formula & symmetry & case & method & remark & result \\
\hline
MnSe3Ti & P1, triclinic & neutral titanium vacancy, 30-atom cell, chemical potentials of the pure elements & rVV10 & - & formation energy 2.42 eV \\
GeMg4O8Si & P3m1, trigonal & neutral magnesium vacancy (site 1 of 2), simulation box of 28 atoms & HSE03 & - & calculated widest gap near the Fermi level 4.242 eV; calculated gap between filled and empty levels 0.236 eV; net spin moment of the cell 2 μB; largest spin moment on one atom 0.391 μB \\
CGeSi2 & P3m1, trigonal & - & PBE & doubtful: the cell and its end members may not have kept one structure & energy of mixing from SiC and SiGe in the P63mc structure 479.3 meV/atom \\
MoNTa & P4/nmm, tetragonal & phosphorus atom occupying a nitrogen lattice site, on 1 of 8 sublattice sites & LDA & - & density of states within about 0.4 eV of the Fermi level 0.283 states/eV per atom \\
FeVSi2 & P21 & (100) surface, 9.1 Å film & LDA & doubtful: it includes the strain energy of another functional's geometry & surface energy 2.75 J/m2 \\
WMoSe2Te2 & P3m1 & Sb substituting for W (next to 6 Se), 16.7% Sb & HSE06 & doubtful: the moment doesn't fit the electron count, so bands are partly filled on this k-mesh & calculated gap between filled and empty levels 0.000 eV; net spin moment of the cell 0.554 μB; largest spin moment on one atom 0.179 μB \\
Hf4N5Zr & I4/mmm, tetragonal & - & PET-OMat-S (machine-learned potential) & - & elastic constant C44 103.1 GPa; Poisson's ratio (Hill average) 0.274 \\
MoNbSe4 & - & gallium atom occupying a niobium lattice site in a sheet, 25% Ga substitution & PBEsol & - & work function 5.43 eV \\
TiMo7 & Cmmm & - & PET-OMAD-S (machine-learned potential) & - & shear modulus (Hill average) 82.38 GPa; Young's modulus (Hill average) 221.6 GPa; Poisson's ratio (Hill average) 0.345 \\
rock-salt PbSe & Fm-3m, cubic & neutral interstitial selenium, simulation box of 32 atoms & PBEsol & - & calculated gap between filled and empty levels 0.027 eV \\
half-Heusler LiZnAs & F-43m & - & PBE & - & volume 17.8 Å³/atom \\
AgGeLi2 & Fm-3m, cubic & (1 1 0)-oriented surface, 8.7 Å thick & LDA & doubtful: it includes the strain energy of another functional's geometry & surface energy 0.91 J/m2 \\